First-principles data

compound & symmetry & system & method & result \\
\hline
Te2MoO9 & Cmmm, orthorhombic & fixed W2MoO9 cell & DFT (PBEsol) & ⟨dNN⟩ 1.912 Å; average Te-site bond length (6 nearest neighbors) 1.928 Å \\
Sn3GeO8 & Cmmm & -3% uniaxial strain along [001], other dimensions held & DFT (PBE) & ⟨dNN⟩ 1.971 Å; shortest center-to-vertex distance in the Sn coordination polyhedron 2.037 Å; maximum distance from Sn to its first-shell neighbors 2.096 Å \\
GeBi2Te4 & - & two-dimensional crystal, in-plane εxx = εyy = +1.6% & DFT (PBEsol) & ⟨dNN⟩ 3.015 Å; thickness excluding van der Waals radii 10.95 Å; shortest center-to-vertex distance in the Bi coordination polyhedron 3.040 Å; maximum distance from Bi to its first-shell neighbors 3.233 Å \\
KBiTi2O6 & C2/m & on the lattice of KBiZr2O6 & DFT (PBE) & ⟨dNN⟩ 2.029 Å; average Ti-site bond length (5 nearest neighbors) 1.975 Å \\
Mn2STe & Cm & on the lattice of Cd2STe & DFT (PBE) & ⟨dNN⟩ 2.632 Å; average Mn-site bond length (4 nearest neighbors) 2.726 Å \\
WCrO4 & Cmmm, orthorhombic & ε = +1.5% along [001], all other strain components zero & DFT (PBE) & ⟨dNN⟩ 1.966 Å; shortest center-to-vertex distance in the O coordination polyhedron 1.933 Å; maximum distance from O to its first-shell neighbors 2.022 Å \\
Fe5Pd4Pt & P4/mmm, tetragonal & fixed Fe5Co4Pt cell & DFT (PBEsol) & ⟨dNN⟩ 2.462 Å; average first-shell bond length around the Pd site 2.541 Å \\
SnGeSi4 & Cm, monoclinic & ε = +2.4% along [100], all other strain components zero & r2SCAN meta-GGA & ⟨dNN⟩ 2.417 Å; shortest center-to-vertex distance in the Si coordination polyhedron 2.352 Å; maximum distance from Si to its first-shell neighbors 2.637 Å \\
LiVF3 & R-3, rhombohedral & -4.5% equibiaxial strain in (0001), other strain components zero & DFT (PBEsol) & ⟨dNN⟩ 1.884 Å; shortest center-to-vertex distance in the Li coordination polyhedron 1.849 Å; maximum distance from Li to its first-shell neighbors 2.016 Å \\
Li2RhAl & F-43m, cubic & fixed Li2RhGa cell & DFT (PBEsol) & ⟨dNN⟩ 2.561 Å; average Al-site bond length (8 nearest neighbors) 2.561 Å \\
Ta & Im-3m & +2.25% shear strain between [110] and [001] & DFT (PBE) & ⟨dNN⟩ 2.844 Å; shortest center-to-vertex distance in the Ta coordination polyhedron 2.844 Å; maximum distance from Ta to its first-shell neighbors 2.905 Å \\
WMo3Se8 & Pmm2, orthorhombic & sheared by +1.2% between the [100] and [010] axes & PBE+D3(BJ) & ⟨dNN⟩ 2.526 Å; shortest center-to-vertex distance in the W coordination polyhedron 2.527 Å; maximum distance from W to its first-shell neighbors 2.533 Å \\